ordered TiSnS2.5Se1.5 in Cm, v_S^{0} center (site 3 of 4), 24-atom cell; PBEsol; near-Fermi-level density of states (DOS, window half-width ≈ 0.4 eV): 0.295 states/eV per atom
La-Pd-Sn compound LaPdSn in Pnma, Zr_La center, 1 in 8; PBEsol; near-Fermi-level density of states (DOS, window half-width ≈ 0.4 eV): 0.679 states/eV per atom
lanthanum ruthenium nickel arsenide (La2RuNi3As4) in C222; BEEF-vdW; near-Fermi-level density of states (DOS, window half-width ≈ 0.4 eV): 0.597 states/eV per atom
La4GePTe2 in P2/m, Br_P center, 1 in 4; r²SCAN+SOC; near-Fermi-level density of states (DOS, window half-width ≈ 0.4 eV): 0.379 states/eV per atom
NbWSi3C5 in P3m1; HSEsol; near-Fermi-level density of states (DOS, window half-width ≈ 0.4 eV): 0.226 states/eV per atom
Ba2In2Bi2P in C2/m, Sn substituting for Bi, 1 in 8; PBEsol; near-Fermi-level density of states (DOS, window half-width ≈ 0.4 eV): 0.311 states/eV per atom
Y2Zn3 in Cmcm; EV93; near-Fermi-level density of states (DOS, window half-width ≈ 0.4 eV): 0.910 states/eV per atom
PdAl in P213, Ru substituting for Pd, 1 in 16; OFR2; near-Fermi-level density of states (DOS, window half-width ≈ 0.4 eV): 0.345 states/eV per atom
chromium iron gallium carbide (CrFe2GaC) in P4/mmm; HISS; near-Fermi-level density of states (DOS, window half-width ≈ 0.4 eV): 0.271 states/eV per atom; spin polarisation of the electronic states near the Fermi level: -1.63 %; maximum site-projected spin moment: 2.926 μ_B
palladium platinum telluride (Pd17PtTe12) in Amm2; r²SCAN+SOC; near-Fermi-level density of states (DOS, window half-width ≈ 0.4 eV): 0.531 states/eV per atom
hafnium tantalum niobium carbide (HfTaNbC3) in P3m1, Si_C center (site 5 of 6), 1 in 24; OFR2; near-Fermi-level density of states (DOS, window half-width ≈ 0.4 eV): 0.346 states/eV per atom
Ca-Ni-Al compound CaNi3Al2 in P6/mmm; PBEsol; near-Fermi-level density of states (DOS, window half-width ≈ 0.4 eV): 0.457 states/eV per atom
Ti-Cu-Al compound Ti3CuAl2 in P2/m; r²SCAN+D3(BJ)-ATM; near-Fermi-level density of states (DOS, window half-width ≈ 0.4 eV): 0.899 states/eV per atom
calcium zinc germanide (CaZn4Ge3) in P4/mmm, v_Ge^{0} center (8-fold site), 32-atom cell; LDA (remark: doubtful); near-Fermi-level density of states (DOS, window half-width ≈ 0.4 eV): 0.259 states/eV per atom
beryllium boride (Be4B) in P4/nmm; r2SCAN; near-Fermi-level density of states (DOS, window half-width ≈ 0.4 eV): 0.084 states/eV per atom
ordered BaMg0.5Zn1.5Si2 in P-4m2, Pb_Si center (site 1 of 3), 12.5% Pb; r2SCAN (remark: doubtful); near-Fermi-level density of states (DOS, window half-width ≈ 0.4 eV): 0.265 states/eV per atom